We ran PBE0-D3(BJ) on gaseous NbCl4(OEt) and found that its shortest Nb–Cl bond distance between the central atom and a ligand is 2.279 Å, its r$_{max}$(Nb–Cl), central atom to ligand is 2.333 Å, its d(Nb-O), centre to ligand is 1.831 Å, its IAO atomic charge at the Nb centre is 1.38 e and its net Bader charge on the Nb center is 2.52 e.